First-principles data

SnAsSe in Pnna, No. 52 by PET-OMat-S+D3(BJ) (machine-learned potential) => volume 28.2 Å³ per atom
Mg2Cd4S3Se3 in Cm, No. 8 by MACE-MPA-0 (machine-learned potential) => volume 21.4 Å³ per atom
ordered Sn0.125Si0.875 in R3, No. 146, (0001) biaxial strain, ε = +4.5% by DFT-r2SCAN => volume 20.9 Å³ per atom
CdHg2ZnS4 in Cm, No. 8, uniaxial [100] strain of -1.5% by DFT (LDA) => volume 23.1 Å³ per atom
Sr6Pb2SO in Fm-3m, No. 225 by MACE-MPA-0+D3(BJ) (machine-learned potential) => volume 30.4 Å³ per atom
Si4C3Ge in P-43m, +0.5% biaxial strain in the (001) plane by DFT-PBEsol => volume 12.7 Å³ per atom
TiRhCuGa in F-43m, No. 216 by DFT-HSE06 => volume 13.8 Å³ per atom
stannite-type Cu2ZnGeS4 by DFT (LDA) => volume 17.7 Å³ per atom
ordered Cs0.5Rb1.5Se in P-4m2, No. 115 by DFT-PBEsol => volume 43.3 Å³ per atom
InGaS3 in Cmc2_1, No. 36 by MACE-MPA-0+D3(BJ) (machine-learned potential) => volume 22.0 Å³ per atom
BeMgCd2Te4 in P-42m, +1.6% biaxial strain in the (001) plane by DFT-PBEsol => volume 30.8 Å³ per atom
Ba2MgO3 in Immm by r²SCAN+D4 => volume 16.9 Å³ per atom
SbScSeSTe in Cm, No. 8 by rVV10 => volume 27.7 Å³ per atom
InGa3S2Te4 in P1, No. 1 by DFT-PBEsol => volume 29.2 Å³ per atom
Ga2Al2BAs5 in R3m, No. 160, (10-10) biaxial strain, ε = +0.5% by DFT-PBEsol => volume 21.1 Å³ per atom
TiNiGe in Pnma, No. 62, uniaxial [010] strain of -1% by DFT-PBEsol => volume 13.4 Å³ per atom